First-principles data

| crystal | space group | theory | result |
|---|---|---|---|
| Ga3AlAs2Sb2 | R3m, rhombohedral | PBEsol | elastic constant C44 30.16 GPa; Poisson's ratio (Hill average) 0.266; Vickers hardness (empirical estimate) 4.896 GPa; longitudinal speed of sound in a polycrystal 4.473 km/s; transverse speed of sound in a polycrystal 2.527 km/s; elastic Debye temperature 283.4 K |
| SrScSb | P4/nmm, tetragonal | PET-OMAD-S (machine-learned potential) | elastic constant C44 27.17 GPa; Poisson's ratio (Hill average) 0.224; longitudinal speed of sound in a polycrystal 4.089 km/s; transverse speed of sound in a polycrystal 2.439 km/s; elastic Debye temperature 261.8 K |